When the carbon monovacancy (V_C) in 3C-silicon carbide [F-43m, cubic] (q = +2, no scattering by free electrons or holes) is calculated with r2SCAN + T-matrix and Boltzmann transport (remark: this method missed its lab check on dopants that give free carriers; the defect's scattering is probably a little low; may not be converged in the phonon mesh; a lower structure may have been missed; this charge state may not be the stable one), the lattice thermal conductivity at 300 K (1e17 defects/cm³) is 503 W/(m K), the lattice thermal conductivity at 300 K (1e18 defects/cm³) is 489 W/(m K), the lattice thermal conductivity at 300 K (1e19 defects/cm³) is 406 W/(m K), the lattice thermal conductivity at 300 K (1e20 defects/cm³) is 232 W/(m K) and the lattice thermal conductivity at 300 K (1e21 defects/cm³) is 98.7 W/(m K).